{"formula": "Zr2Ni2GaSb", "sg": "I-42d", "xc": "r²SCAN", "atomic volume [Å^3/atom]": 18.0}